{"compound": "MoRuIrO6", "space_group": "P3m1", "system": "(0001) in-plane biaxial strain of +0.5%", "method": "HSE06", "mean density of states in a window of roughly ±0.2 eV centred on EF [states/eV per atom]": 0.162, "spin polarization P close to the Fermi level [%]": 22.24, "max. atomic spin moment ms [Bohr magnetons]": 1.401, "E(ε) − E(0) [meV/atom]": 0.935, "mean in-plane stress σ∥ (positive = tensile) [GPa]": 3.080}
{"compound": "SrYAu2Cu2", "space_group": "P-3m1", "method": "WC", "mean density of states in a window of roughly ±0.2 eV centred on EF [states/eV per atom]": 0.592}
{"compound": "CaLiIn5", "space_group": "P4/mmm", "system": "same cell size and shape as CaZnIn5", "method": "MS1", "mean density of states in a window of roughly ±0.2 eV centred on EF [states/eV per atom]": 0.457}
{"compound": "NaCl-type CdSe", "system": "+2% biaxial strain in (001), no Poisson relaxation", "method": "optB86b-vdW", "mean density of states in a window of roughly ±0.2 eV centred on EF [states/eV per atom]": 0.343, "average electron speed at the Fermi level [10⁵ m/s]": 3.830, "E(ε) − E(0) [meV/atom]": 7.534, "mean in-plane stress σ∥ (positive = tensile) [GPa]": 2.753}
{"compound": "WAlB", "space_group": "Cmcm", "method": "LDA", "mean density of states in a window of roughly ±0.2 eV centred on EF [states/eV per atom]": 0.210}
{"compound": "NbCdBr4", "space_group": "C2/m", "method": "r²SCAN+D3(BJ)", "mean density of states in a window of roughly ±0.2 eV centred on EF [states/eV per atom]": 0.592}
{"compound": "BaPdPt2O6", "space_group": "Cmmm", "method": "GAM", "mean density of states in a window of roughly ±0.2 eV centred on EF [states/eV per atom]": 0.360, "isotropic shear modulus μ (Hill approximation) [GPa]": 52.03, "Young's modulus (Voigt–Reuss–Hill average) [GPa]": 138.5, "ν_VRH": 0.331, "speed of sound (longitudinal, polycrystalline) [km/s]": 4.819, "S-wave velocity of the polycrystalline material [km/s]": 2.423}
{"compound": "Ni3CuAl2", "space_group": "P3m1", "method": "r2SCAN", "mean density of states in a window of roughly ±0.2 eV centred on EF [states/eV per atom]": 0.797, "spin polarization P close to the Fermi level [%]": -36.76, "max. atomic spin moment ms [Bohr magnetons]": 0.677}
{"compound": "RhPt5", "space_group": "C2/m", "system": "uniaxial [100] strain of +1.2%", "method": "r2SCAN", "mean density of states in a window of roughly ±0.2 eV centred on EF [states/eV per atom]": 1.792, "E(ε) − E(0) [meV/atom]": 1.230, "longitudinal stress in uniaxial tension (+) or compression (−) [GPa]": 2.151}
{"compound": "CaAuNiGe2", "space_group": "I-4m2", "method": "SG4", "mean density of states in a window of roughly ±0.2 eV centred on EF [states/eV per atom]": 0.548}
{"compound": "Al4NP2Bi", "space_group": "Pmm2", "method": "N12", "remark": "doubtful: it relaxed to a cell whose proportions differ from the given one's by over 8%", "mean density of states in a window of roughly ±0.2 eV centred on EF [states/eV per atom]": 0.305}
{"compound": "Pt6Al2B", "space_group": "Fm-3m", "system": "same cell size and shape as Rh6Al2B", "method": "TM", "mean density of states in a window of roughly ±0.2 eV centred on EF [states/eV per atom]": 0.412}